Compound & System & Functional & Remark & In 3d core-level binding energy shift relative to the In average in the defect-free film [eV] \\
\hline
amorphous In2O3 & In atom (with a share of the trapped electrons; neighbours O at 2.14, 2.15, 2.17, 2.18 and 2.27 Å; nearest metal In at 3.12 Å; 2.39 Å from the defect) at an O vacancy (charge 0; the missing O was bonded to 3 In; nearest metals In at 1.9 Å, In at 2.4 Å, In at 3.1 Å, In at 3.7 Å and In at 3.8 Å) & LAK ΔSCF on r2SCAN geometries & not checked against measurements; a learned potential made the glass; the structure isn't a minimum in HSE06; it may ionize in a larger cell; includes a lasting rearrangement of the glass & -0.18 \\
amorphous In-Ga-Zn oxide (In:Ga:Zn = 2:1:1) & In atom (with a share of the trapped electrons; neighbours O at 2.16, 2.17 and 2.38 Å; nearest metal Zn at 2.71 Å; 5.19 Å from the defect) at interstitial H (charge -1; as a hydroxyl; nearest metals In at 2.5 Å, In at 2.7 Å, Zn at 2.8 Å, Zn at 2.8 Å and In at 2.9 Å) & r2SCAN ΔSCF & not checked against measurements; a learned potential made the glass; the structure isn't a minimum in HSE06; metals trap two of the electrons, and in HSE06 such forms are almost never as stable as charge +1; includes a lasting rearrangement of the glass; without the cell's charged background, about 0.2 eV higher per unit of positive charge & -0.31 \\